{"formula": "amorphous In-Zn mixed oxide with a molar In-to-Zn ratio of 1:2", "case": "In atom (bonded to 5 O; 3.28 Å from the defect) at an O vacancy holding two H (charge 0; as two H on metals; the missing O was bonded to 2 In and 2 Zn; nearest metals In at 2.1 Å, Zn at 2.2 Å, Zn at 2.4 Å, In at 2.8 Å and Zn at 3.0 Å)", "xc": "r2SCAN", "remark": "such values missed their lab check, which had only other elements; a learned potential made the glass; includes a lasting rearrangement of the glass", "C_Q (e²qQ/h) of ¹¹⁵In [MHz]": 293, "ηQ": 0.54}
{"formula": "amorphous Ga-Zn mixed oxide with a molar Ga-to-Zn ratio of 1:5", "case": "O atom (of a hydroxyl; neighbours Ga at 1.84 Å (which has 4 O), Zn at 2.03 Å (4 O); H at 0.987 Å; 0.99 Å from the defect) at interstitial H (charge +1; as a hydroxyl; nearest metals Zn at 2.3 Å, Zn at 2.4 Å, Zn at 2.4 Å, Ga at 2.6 Å and Zn at 3.1 Å)", "xc": "r2SCAN", "remark": "not checked against measurements; a learned potential made the glass; includes a lasting rearrangement of the glass; without the cell's charged background, about 0.2 eV higher per unit of positive charge; with the core hole its sign may differ", "initial-state chemical shift of the O 1s binding energy from its mean in the defect-free film [eV]": 0.36, "initial-state O 1s core-level shift (CLS) from the same atom's binding energy in the pristine structure [eV]": 1.19}
{"formula": "diamond (C)", "case": "vacancy-H pair (V_C–H_i), net spin 2 μB at charge -1 and 1 μB at charge -2", "xc": "HSE06", "total mass-weighted distortion ΔQ (-1/-2) [amu^½ Å]": 0.41, "ΔR_max between charge states -1 and -2 [Å]": 0.11}
{"formula": "rock-salt MgO", "case": "substitutional Zn impurity at the Mg site (ZnMg), net spin 1 μB at charge +1 and 0 μB at charge 0", "xc": "HISS", "total mass-weighted distortion ΔQ (+1/0) [amu^½ Å]": 1.19, "ΔR_max between charge states +1 and 0 [Å]": 0.10}